First-principles data

Na<sub>2</sub>MnSiSe<sub>4</sub> (P-4), neutral vacant Si site, 32-atom cell; DFT-PBEsol; net spin moment of the cell: 0.000 μB; largest spin moment on one atom: 3.457 μB
BaP<sub>3</sub> (C2/m), Sn on the P site (3-fold site), 1 in 24; r2SCAN+rVV10 (remark: doubtful: the moment doesn't fit the electron count, so bands are partly filled on this k-mesh); net spin moment of the cell: 0.778 μB; largest spin moment on one atom: 0.064 μB
Fe3Co5 (P3m1), Au substituting for Co (site 1 of 5), 20% Au; AM05 (remark: doubtful); net spin moment of the cell: 14.43 μB
Ba<sub>2</sub>SrCaS<sub>4</sub> (P2/m), As on the S site (next to 3 Ba, 1 Ca and 2 Sr), 1 in 16; PBEsol+D3; net spin moment of the cell: 1 μB; largest spin moment on one atom: 0.569 μB
In<sub>3</sub>Ga<sub>2</sub>As<sub>4</sub>Sb (R3m), Hg on the Ga site (site 2 of 2), 1 in 8; PBEsol+D3(BJ) (remark: doubtful); net spin moment of the cell: 0.029 μB; largest spin moment on one atom: 0.002 μB
niobium oxytribromide (P-42<sub>1</sub>m), neutral vacant Nb site, 40-atom cell; r2SCAN+rVV10; net spin moment of the cell: 1 μB; largest spin moment on one atom: 0.415 μB
RbAgF<sub>2</sub> (R-3m), neutral vacant Rb site, 28-atom cell; r2SCAN+D3(BJ); net spin moment of the cell: 1 μB; largest spin moment on one atom: 0.104 μB
Ag<sub>2</sub>CdSiSe<sub>4</sub> (I-42m), Cu on the Cd site, 1 in 4; DFT-HSE06 (remark: doubtful); net spin moment of the cell: 0.499 μB; largest spin moment on one atom: 0.081 μB
Rh2O3(II)-type alumina, H on the O site (site 1 of 2), 1 in 24; DFT-r2SCAN; net spin moment of the cell: 1 μB; largest spin moment on one atom: 0.068 μB
NaBiZr<sub>2</sub>O<sub>6</sub> (R3), Pb on the Bi site, 1 in 4; r2SCAN+rVV10; net spin moment of the cell: 1 μB; largest spin moment on one atom: 0.178 μB
alpha-germanium telluride (R3m), Fe on the Ge site, 12.5% Fe; LDA+U+SOC; net spin moment of the cell: 4.001 μB; largest spin moment on one atom: 3.601 μB; largest orbital moment on one atom, in size: 0.472 μB
antiferrodistortive strontium titanate, Re on the Sr site, 1 in 8; optB88-vdW (remark: doubtful: the moment doesn't fit the electron count, so bands are partly filled on this k-mesh); net spin moment of the cell: 2.547 μB; largest spin moment on one atom: 1.893 μB
sphalerite-type cadmium telluride, Zr on the Cd site, 1 in 16; DFT-r2SCAN (remark: doubtful: the moment doesn't fit the electron count, so bands are partly filled on this k-mesh); net spin moment of the cell: 1.75 μB; largest spin moment on one atom: 1.089 μB
3R-copper aluminum oxide, P on the Cu site, 1 in 13; PBEsol+U; net spin moment of the cell: 2 μB; largest spin moment on one atom: 0.689 μB
SiN<sub>2</sub> (Pa-3), B on the N site, 1 in 16; DFT-r2SCAN; net spin moment of the cell: 2 μB
Cs<sub>2</sub>Al<sub>2</sub>P<sub>2</sub>O<sub>9</sub> (P-1), neutral vacant P site, 45-atom cell; DFT-r2SCAN; net spin moment of the cell: 1 μB; largest spin moment on one atom: 0.580 μB
L10 CoPt, As on the Co site, 1 in 16; WC (remark: doubtful); net spin moment of the cell: 33.59 μB
Ga<sub>4</sub>NP<sub>2</sub>As (P-4m2), neutral Ga-on-As antisite, 32-atom cell; mBJ (remark: doubtful: the moment doesn't fit the electron count, so bands are partly filled on this k-mesh); net spin moment of the cell: 0.667 μB; largest spin moment on one atom: 0.119 μB
Mg<sub>2</sub>ZrTiN<sub>4</sub> (P2/m), neutral vacant Zr site, 48-atom cell; DFT-PBEsol (remark: doubtful: the moment doesn't fit the electron count, so bands are partly filled on this k-mesh); net spin moment of the cell: 0.625 μB; largest spin moment on one atom: 0.080 μB
Cs<sub>3</sub>KS<sub>2</sub> (P-4m2), Bi on the S site, 1 in 8; DFT-r2SCAN; net spin moment of the cell: 1 μB; largest spin moment on one atom: 0.637 μB
Li<sub>3</sub>IrO<sub>4</sub> (P-1), neutral vacant Li site (site 2 of 2), 32-atom cell; DFT-r2SCAN (remark: doubtful); net spin moment of the cell: 0.998 μB
Cs2US4 (No. 139), Ta dopant on a U site (Ta_U), substitution level 1/5; DFT-PBEsol (remark: doubtful); net spin moment of the cell: 0.467 μB; largest spin moment on one atom: 0.031 μB
MgMn<sub>2</sub>SnO<sub>6</sub> (R3), neutral vacant Mn site (site 1 of 2), 40-atom cell; PBEsol+U; net spin moment of the cell: 25 μB; largest spin moment on one atom: 4.299 μB
BaHfS3 (R-3c), neutral Ba vacancy, 30-atom cell; DFT (LDA) (remark: doubtful); net spin moment of the cell: 0.004 μB
ScCuOS (R-3m), Cl on the O site, 1 in 8; r2SCAN+D3(BJ)-ATM; net spin moment of the cell: 1 μB; largest spin moment on one atom: 0.133 μB
hexagonal WO3 (P6/mmm), Ti substituting for W, 16.7% Ti; WC; net spin moment of the cell: 0.001 μB; largest spin moment on one atom: 0.000 μB
KTlTe<sub>2</sub> (I4/mcm), As on the Te site, 1 in 16; PBEsol+D3(BJ); net spin moment of the cell: 0.999 μB; largest spin moment on one atom: 0.638 μB
TlCrF<sub>6</sub> (R-3), neutral vacant F site, 32-atom cell; DFT-r2SCAN; net spin moment of the cell: 11 μB; largest spin moment on one atom: 2.832 μB
Sc<sub>2</sub>InAl<sub>3</sub>N<sub>6</sub> (Pmm2), Zn on the Al site (site 3 of 3), 1 in 12; DFT-r2SCAN; net spin moment of the cell: 1 μB; largest spin moment on one atom: 0.170 μB
Ni2SiO4 (Fd-3m), Na substituting for Si, 1 in 8; DFT-r2SCAN; net spin moment of the cell: 29 μB; largest spin moment on one atom: 1.681 μB
Cd5Zn2Se3Te4 (R3m), Sb substituting for Se (site 2 of 3), 1 in 9; r2SCAN+D4 (remark: doubtful); net spin moment of the cell: 0.199 μB; largest spin moment on one atom: 0.023 μB
Ba<sub>4</sub>SeTe<sub>3</sub> (Cmmm), neutral vacant Te site (site 2 of 2), 32-atom cell; DFT (LDA) (remark: doubtful: the moment doesn't fit the electron count, so bands are partly filled on this k-mesh); net spin moment of the cell: 0.750 μB; largest spin moment on one atom: 0.009 μB